DFT results

Task: estimate the r²SCAN result for In8Ga [I4/mmm, #139].
Answer: L* (CIELAB colour) 96, a* 0.00, CIELAB yellow-blue coordinate b* 0.00 and C* value in CIELAB color space 0.00